| Crystal | Space group | Method | Result |
|---|---|---|---|
| rhombohedral BiAlO3 | R3c | r2SCAN | calculated least direct gap 3.53 eV |
| PbSn3O8 | C2/c, no. 15 | r2SCAN+rVV10 | calculated band gap 1.20 eV |